First-principles data

amorphous Al2O3 with 7.2×10¹⁴ OH/cm², reaction O-H* + ZnEt2 → O-ZnEt* + C2H6 (ZnEt2 = diethylzinc) at a full inhibitor layer of (dimethylamino)trimethylsilane (bound by SiMe3(NMe2) + H* → SiC3H9* + C2H7N; 2.7 per nm²), 1.11 nm² cell, gas at 10 Pa
functional: transition-state theory on ωB97M-V//r2SCAN+rVV10
remark: not checked against measurements; one patch of a glass that a learned potential made; the slab has a lower form; with estimated vibrations
log₁₀ of the net reaction rate per surface site (s⁻¹) at 150 °C, side reactions ignored: -0.7
log₁₀ of the net reaction rate per surface site (s⁻¹) at 250 °C, side reactions ignored: -0.7
log₁₀ of the net reaction rate per surface site (s⁻¹) at 350 °C, side reactions ignored: -0.7

aminated monoclinic HfO2(001), with 3.8 bridging NH2 and 3.8 bridging OH per nm², reaction O-H* + Ru(EtCp)2 → O-Ru(EtCp)* + EtCpH (Ru(EtCp)2 = bis(ethylcyclopentadienyl)ruthenium), 1.06 nm² cell, gas at 10 Pa
functional: transition-state theory on HSE06-D3(BJ)//r2SCAN+rVV10
remark: r2SCAN+rVV10 missed its lab check on sticking probabilities; a higher saddle may lie on the way; crowded by its periodic images; the slab has a lower form
log₁₀ of the net reaction rate per surface site (s⁻¹) at 150 °C, side reactions ignored: -16.8
log₁₀ of the net reaction rate per surface site (s⁻¹) at 250 °C, side reactions ignored: -13.7
log₁₀ of the net reaction rate per surface site (s⁻¹) at 350 °C, side reactions ignored: -11.6
log₁₀ of the net reaction rate per surface site (s⁻¹) at 450 °C, side reactions ignored: -10.1

Cu(111) (clean surface), reaction NiCp2 → C10H9Ni* + H* (by C-H scission; NiCp2 = bis(cyclopentadienyl)nickel) at a full inhibitor layer of aniline (bound by aniline → C6H6N* + ½ H2; 5.4 per nm²), less one molecule per cell,, 1.48 nm² cell, gas at 10 Pa
functional: transition-state theory on optB88-vdW//r2SCAN+rVV10
remark: not checked against measurements; assumes that the H is carried off; with estimated vibrations
log₁₀ of the net reaction rate per surface site (s⁻¹) at 150 °C, side reactions ignored: -28.4
log₁₀ of the net reaction rate per surface site (s⁻¹) at 250 °C, side reactions ignored: -22.9
log₁₀ of the net reaction rate per surface site (s⁻¹) at 350 °C, side reactions ignored: -19.1

amorphous MoO3 with 4.1 × 10¹⁴ OH/cm² (model of Mo native oxide), reaction O-H* + MoO2Cl2 → O-MoO2Cl* + HCl at a full inhibitor layer of pyridine (bound by pyridine → C5H4N* + H*; 2.0 per nm²), less one molecule per cell,, 1.46 nm² cell, gas at 10 Pa
functional: transition-state theory on rev-vdW-DF2//r2SCAN+rVV10
remark: not checked against measurements; a lower path may exist; a structure isn't fully relaxed; from a constrained structure, not a true saddle; its electronic state is in doubt; one patch of a glass that a learned potential made; the constraint may raise the top; with estimated vibrations
log₁₀ of the net reaction rate per surface site (s⁻¹) at 250 °C, side reactions ignored: -1.8
log₁₀ of the net reaction rate per surface site (s⁻¹) at 400 °C, side reactions ignored: -1.7
log₁₀ of the net reaction rate per surface site (s⁻¹) at 550 °C, side reactions ignored: -1.5

Rh(111) (clean surface), reaction MoO2Cl2 → MoOCl2* + O* at a full inhibitor layer of aniline (bound by aniline → C6H6N* + ½ H2; 3.0 per nm²), 0.99 nm² cell, gas at 10 Pa
functional: transition-state theory on rev-vdW-DF2//r2SCAN+rVV10
remark: not checked against measurements; an unconfirmed saddle; its electronic state is in doubt; r2SCAN+rVV10's magnetism here may be an artefact; the product can fall back, so it assumes a further step that takes 1 s; with estimated vibrations
log₁₀ of the net reaction rate per surface site (s⁻¹) at 250 °C, side reactions ignored: -14.6
log₁₀ of the net reaction rate per surface site (s⁻¹) at 400 °C, side reactions ignored: -14.3
log₁₀ of the net reaction rate per surface site (s⁻¹) at 550 °C, side reactions ignored: -14.0

Ru(0001) (clean surface), reaction HfI4 → HfI3* + I* at a full inhibitor layer of bis(dimethylamino)dimethylsilane (bound by SiMe2(NMe2)2 → SiC6H17N2* + ½ H2; 1.9 per nm²), less one molecule per cell,, 1.57 nm² cell, gas at 10 Pa
functional: transition-state theory on optB88-vdW//r2SCAN+rVV10
remark: not checked against measurements; from a constrained structure, not a true saddle; no saddle was found; the product can fall back, so it assumes a further step that takes 1 s; with estimated vibrations
log₁₀ of the net reaction rate per surface site (s⁻¹) at 150 °C, side reactions ignored: 1.9
log₁₀ of the net reaction rate per surface site (s⁻¹) at 250 °C, side reactions ignored: 1.7
log₁₀ of the net reaction rate per surface site (s⁻¹) at 350 °C, side reactions ignored: 1.5

Mo(110) (clean surface), reaction MoCl5 → MoCl4* + Cl* at a full inhibitor layer of octylphosphonic acid (bound by OctPO3H2 → PC8H18O3* + ½ H2; 5.9 per nm²), less one molecule per cell,, 1.54 nm² cell, gas at 10 Pa
functional: transition-state theory on r2SCAN+rVV10
remark: not checked against measurements; a product has no bond to the surface, and might desorb; each molecule is taken to wait as the bound ion; from a constrained structure, not a true saddle; the adsorbed precursor is ionized, so this holds only at about one per cell; the reference layer relaxed to a lower form; the top may be a constrained point on the way into the layer; with estimated vibrations
log₁₀ of the net reaction rate per surface site (s⁻¹) at 250 °C, side reactions ignored: -4.4
log₁₀ of the net reaction rate per surface site (s⁻¹) at 400 °C, side reactions ignored: -2.5
log₁₀ of the net reaction rate per surface site (s⁻¹) at 550 °C, side reactions ignored: -2.2

amorphous SiO2 with 4.1 OH per nm², reaction RuCpEt(CO)2 → Ru(C5H5)Et(CO)* + CO (RuCpEt(CO)2 = dicarbonyl(cyclopentadienyl)(ethyl)ruthenium) at a full inhibitor layer of acetic acid (bound by AcOH + OH* → C2H3O2* + H2O; 3.4 per nm²), 1.45 nm² cell, gas at 10 Pa
functional: transition-state theory on HSE06-D3(BJ)//r2SCAN+rVV10
remark: not checked against measurements; an unconfirmed saddle; one patch of a glass that a learned potential made; the separated products may be too high; the slab has a lower form; with estimated vibrations
log₁₀ of the net reaction rate per surface site (s⁻¹) at 150 °C, side reactions ignored: -20.2
log₁₀ of the net reaction rate per surface site (s⁻¹) at 250 °C, side reactions ignored: -16.5
log₁₀ of the net reaction rate per surface site (s⁻¹) at 350 °C, side reactions ignored: -14.0